Q: What does PW6B95-D3(BJ)//ωB97X-D3(BJ) give for the product complex of the gas-phase reaction Si(CH3)2(N(CH3)2)2 + Si(CH3)(OSiH3)3 → Si(CH3)3(N(CH3)2) + Si(OSiH3)3(N(CH3)2) (singlet; second reactant: a molecular model of a methyl; surface modeled: a low-k organosilicate) (remark: not checked against measurements)?
A: The ΔH(298 K) relative to separated reactants is -25.4 kJ mol⁻¹.

Task: estimate the r²SCAN-D4//ωB97X-D3(BJ) result for the product complex of the gas-phase silylation IrCp(CO)2 + SiH4 → Ir(SiH3)(CO)2 + CpH (spin singlet) (remark: not checked against measurements).
Answer: ΔH(298 K) relative to separated reactants -30.8 kJ mol⁻¹

Q: What does r²SCAN-D4//ωB97X-D3(BJ) give for the reactant complex of the gas-phase ligand exchange Al(CH3CH(CH3)O)(CH3)2 + AlH3 → AlH(CH3)2 + AlH2(CH3CH(CH3)O) (spin singlet) (remark: not checked against measurements)?
A: The ΔH(298 K) relative to separated reactants is -117.8 kJ mol⁻¹.

Q: What does PBE0-D3(BJ)//ωB97X-D3(BJ) give for the reactant adduct in the vapor-phase protolysis step ZrF4 + CH3OH → Zr(CH3O)F3 + HF (spin singlet) (remark: not checked against measurements)?
A: The ΔH(298 K) relative to separated reactants is -74.6 kJ mol⁻¹.

Task: estimate the r²SCAN-D4//ωB97X-D3(BJ) result for the precursor complex for the gas-phase MoOF4 + SiCl2 → MoO(SiCl2F)F3 insertion (spin singlet) (remark: not checked against measurements).
Answer: ΔH(298 K) relative to separated reactants -35.6 kJ mol⁻¹

Q: What does ωB97M-V//ωB97X-D3(BJ) give for the reactant-complex minimum on the gas-phase potential energy surface for the protolysis TaCl5 + CH3CH(CH3)OH → Ta(CH3CH(CH3)O)Cl4 + HCl (spin singlet) (remark: not checked against measurements)?
A: The ΔH(298 K) relative to separated reactants is -100.4 kJ mol⁻¹.

Q: What does ωB97M-V//ωB97X-D3(BJ) give for the reactant complex of the gas-phase oxidative addition Ru(tmm)(CO)2 + CH3OH → RuH(CH3O)(tmm)(CO)2 (singlet; tmm: trimethylenemethane) (remark: not checked against measurements)?
A: The ΔH(298 K) relative to separated reactants is -80.0 kJ mol⁻¹.

Q: What does ωB97M-V//ωB97X-D3(BJ) give for the pre-reactive complex for gas-phase ligand exchange between RhCl(PF3)2 and BH3 to form RhH(PF3)2 and BH2Cl (spin singlet) (remark: not checked against measurements)?
A: The ΔH(298 K) relative to separated reactants is -97.0 kJ mol⁻¹.